Simulation summary

r²SCAN predicts that PdNiPt₅Si₂ in I4̄m2, no. 119 ((001) plane strained biaxially by +1%, remaining dimensions unchanged) has a mean nearest-neighbour (NN) spacing of 2.443 Å, a minimum distance from Si to its nearest neighbors of 2.393 Å and a largest Si–ligand distance in the first coordination shell of 2.426 Å. PBEsol gives Bi₂CdSr₂ in Cmc2₁, no. 36 (in the unit cell of Sr₂MgBi₂) a mean nearest-neighbour (NN) spacing of 3.113 Å and a mean distance between the cadmium site and the 4 closest atoms of 2.997 Å. r²SCAN gives In₃Y₆O₂ in I4/mmm, no. 139 ((001) plane strained biaxially by +2.4%, remaining dimensions unchanged) a mean nearest-neighbour (NN) spacing of 2.602 Å, a minimum distance from In to its nearest neighbors of 3.175 Å and a largest In–ligand distance in the first coordination shell of 3.851 Å. PBEsol predicts that Na₄Cd₄P₂BiSb in Pm, no. 6 (strained +2.25% in shear between [100] and [010]) has a mean nearest-neighbour (NN) spacing of 2.779 Å, a minimum distance from Bi to its nearest neighbors of 2.940 Å and a largest Bi–ligand distance in the first coordination shell of 3.036 Å.